With optB88-vdW, we obtain for a neutral vacancy on the Tc sublattice in TcBr3 (Pmmn) (supercell size: 32 atoms, chemical potential limit: Br-rich) a formation energy E_f of -2.03 eV.
With HSE06 hybrid DFT, we obtain for a neutral As-on-Sb antisite defect (site 3 of 5) in In2Al6As3Sb5 (R3m) (vs. pure elements, 48 atoms/cell) (remark: doubtful: it includes the strain energy of another functional's geometry) a formation energy E_f of -0.51 eV.
Calculations on a neutral Fe-on-Co antisite in TaFeCo4 (F-43m) (24-atom cell, from the pure elements) with DFT (PBEsol) yield a formation energy E_f of -0.07 eV.
With PET-OMat-S (machine-learned potential), we obtain for a neutral Pt-on-Fe antisite defect (site 2 of 2) in Fe2Pt (Pnma) (supercell size: 24 atoms, chemical potential limit: Pt-rich) a formation energy E_f of -0.61 eV.